First-principles data

dissociation of adsorbed Rh(CH2CHCHCH2) into Rh* and CH2CHCHCH2* on Rh(111)
functional: rev-vdW-DF2
remark: the saddle has no imaginary mode on a rigid slab
TS Rh···C distance (bond cleavage): 2.43 Å
net adsorbate charge at the transition state from Bader analysis: -0.17 e
ZPE correction to the forward barrier: -0.06 eV